DFT results

the transition state of the gas-phase protolysis WF6 + N2H4 → W(NH2NH)F5 + HF, singlet path by ωB97X-D3(BJ) => abs(ν$_{imag}$) 169 cm^-1, Hirshfeld charge of the first reactant fragment -0.13 e
transition state of the gas-phase oxidative addition Rh(EtCp) + H2 → RhH2(EtCp), triplet pathway, step 2 of 2 by ωB97X-D3(BJ) => abs(ν$_{imag}$) 1112 cm^-1, Hirshfeld charge of the first reactant fragment 0.23 e, net spin population (α − β) on the first reactant moiety 1.94
activated complex of the gas-phase reaction in which Si$_2$H$_6$ silylates InF$_3$ to yield In(SiH$_3$)F$_2$ and SiH$_3$F, reaction path with spin multiplicity 1 by ωB97X-D3(BJ) => abs(ν$_{imag}$) 63 cm^-1, indium–silicon interatomic distance for the additional bond joining the reactants 2.91 Å, Mayer bond index of the additional In–Si bond joining the two reactants 0.18, indium–hydrogen interatomic distance for the additional bond joining the reactants 2.26 Å, Mayer bond index of the additional In–H bond joining the two reactants 0.12, Hirshfeld charge of the first reactant fragment -0.14 e
transition state of the gas-phase reaction CoCp(CO)2 + Si(CH3)(OSiH3)3 → Co(CH3)(CO)2 + Si(OSiH3)3(cyclo[CHCHCHCHCH]), singlet path, step 2 of 2; second reactant: a molecular model of a methyl; surface modeled: a low-k organosilicate by ωB97X-D3(BJ) => abs(ν$_{imag}$) 73 cm^-1, cobalt–silicon interatomic distance for the additional bond joining the reactants 2.23 Å, Mayer bond index of the additional Co–Si bond joining the two reactants 0.62, Hirshfeld charge of the first reactant fragment 0.18 e
activated complex of the gas-phase reaction in which SiH$_4$ silylates WCl$_5$ to yield W(SiH$_3$)Cl$_4$ and HCl, doublet pathway by ωB97X-D3(BJ) => abs(ν$_{imag}$) 300 cm^-1, tungsten–hydrogen interatomic distance for the additional bond joining the reactants 2.05 Å, Mayer bond index of the additional W–H bond joining the two reactants 0.13, Hirshfeld charge of the first reactant fragment -0.09 e, net spin population (α − β) on the first reactant moiety 1.02
transition state of the gas-phase reaction Hf(N(CH3)2)3Cp + SiH3NHSiH3 → Hf(N(SiH3)2)(N(CH3)2)2Cp + HN(CH3)2, singlet path; second reactant: a molecular model of an imide bridge; surface modeled: silicon nitride by ωB97X-D3(BJ) => abs(ν$_{imag}$) 998 cm^-1, hafnium–hydrogen interatomic distance for the additional bond joining the reactants 2.30 Å, Mayer bond index of the additional Hf–H bond joining the two reactants 0.12, Hirshfeld charge of the first reactant fragment 0.14 e
the transition state of the gas-phase abstraction MoF5 + H → MoF4 + HF, triplet path by ωB97X-D3(BJ) => abs(ν$_{imag}$) 710 cm^-1, molybdenum–hydrogen interatomic distance for the additional bond joining the reactants 2.03 Å, Mayer bond index of the additional Mo–H bond joining the two reactants 0.42, Hirshfeld charge of the first reactant fragment -0.11 e, net spin population (α − β) on the first reactant moiety 1.46
gas-phase TS connecting the reactants HfCl$_4$ and HOSiH$_2$OSiH$_2$OH with the products Hf(OSiH$_2$OSiH$_2$OH)Cl$_3$ and HCl, singlet path; second reactant: a molecular model of a pair of neighbouring silanols; surface modeled: silica by ωB97X-D3(BJ) (remark: another of the model's groups binds in the highest saddle, which may lie too low) => abs(ν$_{imag}$) 372 cm^-1, hafnium–oxygen interatomic distance for the additional bond joining the reactants 2.32 Å, Mayer bond index of the additional Hf–O bond joining the two reactants 0.35, Hirshfeld charge of the first reactant fragment -0.09 e
transition state of the gas-phase protolysis CoCp2 + HCl → CoCpCl + CpH, doublet pathway by ωB97X-D3(BJ) => abs(ν$_{imag}$) 55 cm^-1, Hirshfeld charge of the first reactant fragment 0.59 e, net spin population (α − β) on the first reactant moiety 0.98
transition state of the gas-phase ligand exchange Pt(MeCp)(CH3)3 + Zn(C2H5)2 → Pt(C2H5)(MeCp)(CH3)2 + Zn(C2H5)(CH3), reaction path with spin multiplicity 1 by ωB97X-D3(BJ) => abs(ν$_{imag}$) 143 cm^-1, platinum–zinc interatomic distance for the additional bond joining the reactants 2.69 Å, Mayer bond index of the additional Pt–Zn bond joining the two reactants 0.13, Hirshfeld charge of the first reactant fragment 0.10 e
RuCl2(CO)3 + BH3 → RuHCl(CO)3 + BH2Cl ligand-exchange transition state in the gas phase, S = 0 pathway, step 2 of 2 by ωB97X-D3(BJ) => abs(ν$_{imag}$) 221 cm^-1, Hirshfeld charge of the first reactant fragment 0.03 e
transition state of the gas-phase reaction HfCp2Cl2 + cyclo[NHSiH2NHSiH2] → Hf(NHSiH2NHSiH2(cyclo[CHCHCHCHCH]))CpCl2, singlet path; second reactant: a molecular model of a silazane ring of two Si; surface modeled: silicon nitride by ωB97X-D3(BJ) => abs(ν$_{imag}$) 109 cm^-1, Hirshfeld charge of the first reactant fragment 0.17 e
gas-phase TS connecting the reactants TiCl$_4$ and Si(CH$_3$)(OSiH$_3$)$_3$ with the products Ti(CH$_3$)Cl$_3$ and SiCl(OSiH$_3$)$_3$, singlet path; second reactant: a molecular model of a methyl; surface modeled: a low-k organosilicate by ωB97X-D3(BJ) (remark: another of the model's groups binds in the highest saddle, which may lie too low) => abs(ν$_{imag}$) 94 cm^-1, titanium–hydrogen interatomic distance for the additional bond joining the reactants 2.16 Å, Mayer bond index of the additional Ti–H bond joining the two reactants 0.14, titanium–silicon interatomic distance for the additional bond joining the reactants 2.75 Å, Mayer bond index of the additional Ti–Si bond joining the two reactants 0.21, titanium–oxygen interatomic distance for the additional bond joining the reactants 2.10 Å
transition state of the gas-phase reaction Si(CH3)3(NHSi(CH3)3) + SiH(NH2)3 → SiH(CH3)3 + Si(CH3)3(NHSi(NH2)3), singlet path; second reactant: a molecular model of a hydride on nitride; surface modeled: silicon nitride by ωB97X-D3(BJ) => abs(ν$_{imag}$) 168 cm^-1, Hirshfeld charge of the first reactant fragment -0.01 e
transition state of the gas-phase ligand metathesis of NbCl$_5$ with Al(CH$_3$)$_3$ yielding Nb(CH$_3$)Cl$_4$ and Al(CH$_3$)$_2$Cl, S = 0 pathway, step 2 of 2 by ωB97X-D3(BJ) => abs(ν$_{imag}$) 74 cm^-1, Hirshfeld charge of the first reactant fragment -0.08 e
the transition state of the gas-phase oxidative addition Ru(CO)4 + HCl → RuHCl(CO)4, singlet path by ωB97X-D3(BJ) => abs(ν$_{imag}$) 294 cm^-1, Hirshfeld charge of the first reactant fragment 0.08 e
transition state of the gas-phase reaction Hf(CH3O)3Cp + cyclo[NHSiH2NHSiH2] → Hf(cyclo[NSiH2NHSiH2])(CH3O)3 + CpH, singlet path; second reactant: a molecular model of a silazane ring of two Si; surface modeled: silicon nitride by ωB97X-D3(BJ) => abs(ν$_{imag}$) 921 cm^-1, Hirshfeld charge of the first reactant fragment 0.12 e
the transition state of the gas-phase protolysis MoCl4 + HI → MoCl3I + HCl, triplet path by ωB97X-D3(BJ) => abs(ν$_{imag}$) 161 cm^-1, Hirshfeld charge of the first reactant fragment 0.09 e, net spin population (α − β) on the first reactant moiety 1.88
activated complex of the gas-phase reaction in which Si$_2$H$_6$ silylates TiF$_4$ to yield Ti(SiH$_3$)F$_3$ and SiH$_3$F, reaction path with spin multiplicity 1 by ωB97X-D3(BJ) => abs(ν$_{imag}$) 275 cm^-1, titanium–silicon interatomic distance for the additional bond joining the reactants 2.73 Å, Mayer bond index of the additional Ti–Si bond joining the two reactants 0.34, Hirshfeld charge of the first reactant fragment -0.16 e
the transition state of the gas-phase ligand exchange SiH2I2 + Zn(C2H5)2 → SiH2ICH2CH3 + Zn(C2H5)I, singlet path by ωB97X-D3(BJ) => abs(ν$_{imag}$) 208 cm^-1, iodine–zinc interatomic distance for the additional bond joining the reactants 2.83 Å, Mayer bond index of the additional I–Zn bond joining the two reactants 0.32, silicon–zinc interatomic distance for the additional bond joining the reactants 2.65 Å, Mayer bond index of the additional Si–Zn bond joining the two reactants 0.17, Hirshfeld charge of the first reactant fragment -0.02 e
WO$_2$Cl$_2$ + HI → WO$_2$ClI + HCl protolysis transition state in the gas phase, reaction path with spin multiplicity 1 by ωB97X-D3(BJ) => abs(ν$_{imag}$) 640 cm^-1, Hirshfeld charge of the first reactant fragment -0.17 e
transition state of the gas-phase reaction Si(CH3)3(NHSi(CH3)3) + Si(CH3)(OSiH3)3 → Si(CH3)4 + Si(CH3)3(NHSi(OSiH3)3), singlet path; second reactant: a molecular model of a methyl; surface modeled: a low-k organosilicate by ωB97X-D3(BJ) => abs(ν$_{imag}$) 278 cm^-1, Hirshfeld charge of the first reactant fragment 0.16 e
transition state of the gas-phase reaction CoCp2 + SiH(NH2)3 → CoHCp + Si(NH2)3(cyclo[CHCHCHCHCH]), doublet path; second reactant: a molecular model of a hydride on nitride; surface modeled: silicon nitride by ωB97X-D3(BJ) (remark: another of the model's groups binds in the highest saddle, which may lie too low) => abs(ν$_{imag}$) 185 cm^-1, cobalt–nitrogen interatomic distance for the additional bond joining the reactants 1.98 Å, Mayer bond index of the additional Co–N bond joining the two reactants 0.58, cobalt–silicon interatomic distance for the additional bond joining the reactants 2.52 Å, Mayer bond index of the additional Co–Si bond joining the two reactants 0.27, carbon–silicon interatomic distance for the additional bond joining the reactants 2.78 Å
gas-phase TS connecting the reactants Al(CH$_3$)$_3$ and Si(NH$_2$)(OSiH$_3$)$_3$ with the products Al(CH$_3$)$_2$(NH$_2$) and Si(CH$_3$)(OSiH$_3$)$_3$, singlet path; second reactant: a molecular model of an amino group on oxide; surface modeled: silicon oxynitride by ωB97X-D3(BJ) => abs(ν$_{imag}$) 151 cm^-1, aluminum–silicon interatomic distance for the additional bond joining the reactants 2.69 Å, Mayer bond index of the additional Al–Si bond joining the two reactants 0.19, Hirshfeld charge of the first reactant fragment 0.05 e